Simulation summary

[PET-OMat-S (machine-learned potential)] Ti3MoGe2 in P-3m1: min. optical phonon freq. at Γ (imag. as negative) = 110.4 cm^-1
[rVV10] C10H6N2O4 in P-1, at 4.5 GPa (remark: doubtful: the cell isn't fully relaxed): min. optical phonon freq. at Γ (imag. as negative) = 71.28 cm^-1
[GGA-PBEsol] HfTi3SiC2 in Cmcm: min. optical phonon freq. at Γ (imag. as negative) = 65.43 cm^-1
[HSE] Ta2IrCo3Ni2 in Cmmm: min. optical phonon freq. at Γ (imag. as negative) = 125.2 cm^-1
[SevenNet-0 (machine-learned potential)] NiPtRu6 in P4/nmm: min. optical phonon freq. at Γ (imag. as negative) = -120.3 cm^-1
[GGA-PBEsol] Zn3CdBi in P21/m: min. optical phonon freq. at Γ (imag. as negative) = 28.21 cm^-1
[PET-OMat-S (machine-learned potential)] MgPdGa in I4mm: min. optical phonon freq. at Γ (imag. as negative) = 134.6 cm^-1
[MACE-MPA-0 (machine-learned potential)] Ta3Co4Cu in Pmmm: min. optical phonon freq. at Γ (imag. as negative) = 56.54 cm^-1
[DFT-LDA] Mn2GeI6 in P-31m: min. optical phonon freq. at Γ (imag. as negative) = 47.56 cm^-1
[PET-OMAD-S (machine-learned potential)] InAl2N2Sb in Cm: min. optical phonon freq. at Γ (imag. as negative) = 54.34 cm^-1
[PET-MAD-S 1.6 (machine-learned potential)] WMo4C3 in I4/mcm: min. optical phonon freq. at Γ (imag. as negative) = -385.6 cm^-1
[EAM (force field)] Pt3Cu3Al2 in Pmmm (remark: doubtful: it relaxed to a cell whose proportions differ from the given one's by over 8%): min. optical phonon freq. at Γ (imag. as negative) = 77.76 cm^-1
[MACE-MPA-0 (machine-learned potential)] Li2Ga2S3Te in C2: min. optical phonon freq. at Γ (imag. as negative) = 76.19 cm^-1
[MACE-MPA-0 (machine-learned potential)] Al5PAs4 in Imm2: min. optical phonon freq. at Γ (imag. as negative) = 78.01 cm^-1
[PET-MAD-S 1.6+D3(BJ) (machine-learned potential)] Ag2AlGaSe4 in I-4: min. optical phonon freq. at Γ (imag. as negative) = 29.55 cm^-1
[PET-OMAD-S (machine-learned potential)] Cu6PbWSe8 in F-43m: min. optical phonon freq. at Γ (imag. as negative) = 42.17 cm^-1
[MACE-MPA-0 (machine-learned potential)] Cd3Hg2ZnSe6 in P3m1: min. optical phonon freq. at Γ (imag. as negative) = 17.91 cm^-1
[MACE-MPA-0 (machine-learned potential)] Cd2In2O5 in R3m: min. optical phonon freq. at Γ (imag. as negative) = 38.81 cm^-1
[WC] AlB2-type VB2: min. optical phonon freq. at Γ (imag. as negative) = 478.4 cm^-1
[r2SCAN+D4] LiSb3O4F2 in Amm2: min. optical phonon freq. at Γ (imag. as negative) = -98.14 cm^-1, average ε∞ = 4.022, directionally averaged long-wavelength refractive index = 2.005
[GGA-PBEsol] MgAl2Te4 in Ama2: min. optical phonon freq. at Γ (imag. as negative) = 31.84 cm^-1
[GGA-PBEsol] NiCuAl in Imma: min. optical phonon freq. at Γ (imag. as negative) = -111.5 cm^-1
[PET-OMat-S (machine-learned potential)] AgLiCdSiSe4 in I-4: min. optical phonon freq. at Γ (imag. as negative) = 39.65 cm^-1
[BEEF-vdW] ScRhNiSn in F-43m: min. optical phonon freq. at Γ (imag. as negative) = 107.7 cm^-1
[N12] UPTe in P4/nmm: min. optical phonon freq. at Γ (imag. as negative) = 37.89 cm^-1
[PET-OMat-S (machine-learned potential)] Zr3Co2In3 in P-62m: min. optical phonon freq. at Γ (imag. as negative) = 84.90 cm^-1
[GGA-PBEsol] Zr5FeZn4 in P4/mmm: min. optical phonon freq. at Γ (imag. as negative) = 40.06 cm^-1
[PET-OMat-S (machine-learned potential)] ScTiIr2 in P4/mmm: min. optical phonon freq. at Γ (imag. as negative) = 76.60 cm^-1
[PET-OMat-S (machine-learned potential)] Y4Ag2InGa in R-3m: min. optical phonon freq. at Γ (imag. as negative) = 45.75 cm^-1
[GGA-PBEsol] Ti2FeRuCo2Al2 in P-4m2: min. optical phonon freq. at Γ (imag. as negative) = 191.8 cm^-1
[MACE-MPA-0 (machine-learned potential)] RuRh2Al3 in P4/mmm: min. optical phonon freq. at Γ (imag. as negative) = 112.9 cm^-1
[SevenNet-l3i5 (machine-learned potential)] FeIn2SnO6 in R3: min. optical phonon freq. at Γ (imag. as negative) = 109.1 cm^-1